First-principles data

We ran hybrid DFT (HSE06) on an O atom (bonded to 3 Zn at 1.97 to 2.10 Å and 1 In at 2.10 Å; 2.9 Å from the defect's centre; 2.9 Å into the amorphous InGaZn4O7 from the interface) at an O vacancy with added N (charge -1; 2.1 Å into the amorphous InGaZn4O7 from the interface) in a stack of a-Al2O3/a-InGaZn4O7 stack (remark: one small model of the interface) and found that its ground-state O partial charge from intrinsic atomic orbitals is -1.24 e.
We ran hybrid DFT (HSE06) on an O atom (bonded to 2 Si at 1.65 to 1.66 Å with an angle of 131°; 0.7 Å from the defect's centre; 3.3 Å into the amorphous Si2N2O from the interface) at an N vacancy (charge 0; spin moment 1 μB; 2.7 Å into the amorphous Si2N2O from the interface) in a stack of Si2N2O/Si(001) interface (remark: one small model of the interface; atoms move off their sites) and found that its ground-state O partial charge from intrinsic atomic orbitals is -0.90 e.
We ran hybrid DFT (HSE06) on an O atom (bonded to 3 Hf at 2.06 to 2.11 Å; 3.9 Å from the defect's centre; 2.1 Å into the amorphous HfO2 from the interface) at interstitial H (charge +1; 5.8 Å into the amorphous HfO2 from the interface) in a stack of amorphous HfO2 on amorphous SiO2 (remark: one small model of the interface) and found that its ground-state O partial charge from intrinsic atomic orbitals is -0.77 e.
We ran hybrid DFT (HSE06) on an O atom (bonded to 3 In at 2.04 to 2.11 Å; 2.9 Å from the defect's centre; 3.2 Å into the amorphous In2O3 from the interface) at an In vacancy with added 3 H (charge 0; 3.4 Å into the amorphous In2O3 from the interface) in a stack of a-HfO2/a-In2O3 stack (remark: one small model of the interface; includes a wider rearrangement of the stack) and found that its ground-state O partial charge from intrinsic atomic orbitals is -0.85 e.
When an O atom (bonded to 1 Ga at 1.96 Å and 3 Zn at 1.98 to 2.15 Å; 2.4 Å from the defect's centre; 4.3 Å into the amorphous InGaZn4O7 from the interface) at an O vacancy (charge 0; 2.0 Å into the amorphous InGaZn4O7 from the interface) in a stack of a-HfO2/a-InGaZn4O7 stack is calculated with hybrid DFT (HSE06) (remark: one small model of the interface; includes a wider rearrangement of the stack; atoms move off their sites), the ground-state O partial charge from intrinsic atomic orbitals is -1.17 e.
When an O atom (bonded to 1 H at 0.97 Å and 2 In at 2.09 to 2.17 Å; bonded to the added H; 0.9 Å into the amorphous InGaZnO4 from the interface) at a Ga vacancy with added 3 H (charge 0; 3.0 Å into the amorphous InGaZnO4 from the interface) in a stack of amorphous SiO2 on amorphous InGaZnO4 is calculated with hybrid DFT (HSE06) (remark: one small model of the interface; includes a wider rearrangement of the stack; an unsure alignment; atoms move off their sites), the ground-state O partial charge from intrinsic atomic orbitals is -0.79 e.
When an O atom (bonded to 2 Si at 1.62 to 1.65 Å with an angle of 129°; 1.5 Å from the defect's centre; 1.9 Å into the amorphous SiO2 from the interface) at a regular Si-Si bond with added 2 H (charge 0; 1.2 Å into the amorphous SiO2 from the interface) in a stack of SiO2/Si(001) interface is calculated with hybrid DFT (HSE06) (remark: one small model of the interface), the ground-state O partial charge from intrinsic atomic orbitals is -0.92 e.
We ran hybrid DFT (HSE06) on an O atom (bonded to 1 Si at 1.60 Å and 1 Ga at 1.84 Å with an angle of 129°; 2.9 Å from the defect's centre; 1.0 Å into the amorphous SiO2 from the interface) at an N vacancy (charge -1; 0.6 Å into the GaN from the interface) in a stack of SiO2-covered GaN(1-100) (remark: one small model of the interface) and found that its ground-state O partial charge from intrinsic atomic orbitals is -0.86 e.
We ran hybrid DFT (HSE06) on an O atom (bonded to 2 Hf at 2.06 to 2.59 Å and 2 Zr at 2.07 to 2.15 Å; 2.8 Å from the defect's centre; 2.9 Å into the orthorhombic Hf0.5Zr0.5O2 from the interface) at an O vacancy (charge +1; spin moment 1 μB; 4.5 Å into the orthorhombic Hf0.5Zr0.5O2 from the interface) in a stack of orthorhombic Hf0.5Zr0.5O2(100) on amorphous SiO2 (remark: one small model of the interface; the alloy is an ordered stand-in) and found that its ground-state O partial charge from intrinsic atomic orbitals is -0.77 e.
We ran hybrid DFT (HSE06) on an O atom (bonded to 1 O at 1.47 Å, 1 Al at 1.86 Å and 1 Ga at 1.97 Å; bonded to the added O; 0.8 Å into the amorphous InGa3Zn2O8 from the interface) at interstitial O (charge 0; 0.9 Å into the amorphous InGa3Zn2O8 from the interface) in a stack of amorphous Al2O3 on amorphous InGa3Zn2O8 (remark: one small model of the interface) and found that its ground-state O partial charge from intrinsic atomic orbitals is -0.45 e.
We ran hybrid DFT (HSE06) on an O atom (bonded to 2 Hf at 1.90 to 2.03 Å with an angle of 127°; 4.1 Å from the defect's centre; 2.4 Å into the amorphous HfO2 from the interface) at an O vacancy (charge +1; spin moment 1 μB; 3.2 Å into the amorphous HfO2 from the interface) in a stack of HfO2/Si(001) interface (remark: one small model of the interface) and found that its ground-state O partial charge from intrinsic atomic orbitals is -0.74 e.
When an O atom (bonded to 1 H at 0.97 Å, 1 Zn at 2.04 Å and 2 In at 2.12 to 2.32 Å; bonded to the added H; 5.4 Å into the amorphous InGaZnO4 from the interface) at interstitial H (charge +1; 5.8 Å into the amorphous InGaZnO4 from the interface) in a stack of a-HfO2/a-InGaZnO4 stack is calculated with hybrid DFT (HSE06) (remark: one small model of the interface), the ground-state O partial charge from intrinsic atomic orbitals is -0.85 e.
We ran hybrid DFT (HSE06) on an O atom (bonded to 2 Si at 1.65 Å with an angle of 149°; 3.5 Å from the defect's centre; 0.2 Å into the Si from the interface) at an O vacancy (charge 0; 2.8 Å into the amorphous Al2O3 from the interface) in a stack of Al2O3/Si(001) interface (remark: one small model of the interface) and found that its ground-state O partial charge from intrinsic atomic orbitals is -0.89 e.
We ran hybrid DFT (HSE06) on an O atom (bonded to 2 Si at 1.62 to 1.65 Å with an angle of 122°; 2.3 Å from the defect's centre; 3.0 Å into the amorphous SiO2 from the interface at the Si face (0001) of 4H-SiC) at a Si dangling bond (backed by three O) with added Cl (charge 0; 5.0 Å into the amorphous SiO2 from the interface at the Si face (0001) of 4H-SiC) in a stack of SiO2 on the polar faces of 4H-SiC (remark: one small model of the interface) and found that its ground-state O partial charge from intrinsic atomic orbitals is -0.91 e.
When an O atom (bonded to 2 Si at 1.61 to 1.63 Å with an angle of 147°; 2.6 Å into the amorphous SiO2 from the Si0.5Ge0.5/SiO2 interface at the channel's lower face) in a stack of HfO2/SiO2 on Si0.5Ge0.5(001) strained to Si is calculated with hybrid DFT (HSE06) (remark: one small model of the interface; the alloy is an ordered stand-in), the ground-state O partial charge from intrinsic atomic orbitals is -0.92 e.
When an added O atom (bonded to 1 O at 1.30 Å and 1 Al at 1.82 Å with an angle of 119°; 0.1 Å into the amorphous Al2O3 from the interface) at interstitial O (charge +1; spin moment 1 μB; 0.1 Å into the amorphous Al2O3 from the interface) in a stack of a-Al2O3/a-SiO2 stack is calculated with hybrid DFT (HSE06) (remark: one small model of the interface; a lower structure may be missing), the ground-state O partial charge from intrinsic atomic orbitals is -0.20 e.